{"compound": "hexagonal Ti2AlC", "space_group": "P6_3/mmc, #194", "system": "interstitial fluorine diffusion, along the fastest axis, parallel to the (001) plane, HF and H2 partial pressures of 1 bar each, dilute-solution approximation, compound formation neglected", "method": "RPBE + harmonic transition-state theory on rescaled r2SCAN geometries and vibrations", "remark": "not checked against measurements; one saddle of the network is mostly a move of host atoms, with an assumed prefactor", "log10 of the permeability in atoms/(m s) (100 °C)": 5.3, "log10 of the permeability in atoms/(m s) (400 °C)": 10.9, "log10 of the permeability in atoms/(m s) (800 °C)": 13.7}
{"compound": "SiGe (space group F-43m) doped with O to 1.5×10²¹ cm⁻³ (6.25% substitution of Si)", "system": "ordered alloy, periodic array of neutral dopants, at the undoped r2SCAN lattice, site symmetry mm2, no spin-orbit coupling", "method": "LAK on r2SCAN geometries", "remark": "not checked against measurements; the host is distorted throughout the cell; another form is close in energy, and other methods may prefer it", "shift on doping of the lowest level into which the valence band edge splits [eV]": -0.305, "spectral weight of the lowest level into which the valence band edge splits [%]": 44, "shift on doping of the second-lowest level into which the valence band edge splits [eV]": 0.038, "spectral weight of the second-lowest level into which the valence band edge splits [%]": 28, "shift on doping of the third-lowest level into which the valence band edge splits [eV]": 0.908, "spectral weight of the third-lowest level into which the valence band edge splits [%]": 13}
{"compound": "interstitial oxygen close to the interface of o-Hf0.5Zr0.5O2(100) with amorphous Al2O3", "system": "0.6 Å into the orthorhombic Hf0.5Zr0.5O2 from interface 1, bonded to 1 Hf + 1 O + 1 Zr at charge 0, bonded to 2 Al + 1 Hf + 1 Zr at charge -2", "method": "HISS", "remark": "one site in one model; the defect moves or rebonds away from this site; its depth differs with its charge; the same calculation in HSE06 missed its lab check", "effective correlation energy U (charge -1) [eV]": -0.99}
{"compound": "amorphous In-Ga mixed oxide with a molar In-to-Ga ratio of 1:5", "system": "O atom (bonded to 3 Ga at 1.84 to 1.88 Å), melt-quench model no. 5, without defects", "method": "DFT-r2SCAN", "remark": "such values missed their lab check; a learned potential made the glass", "quadrupole coupling C_Q of ¹⁷O [MHz]": 4.70, "field-gradient asymmetry η": 0.38}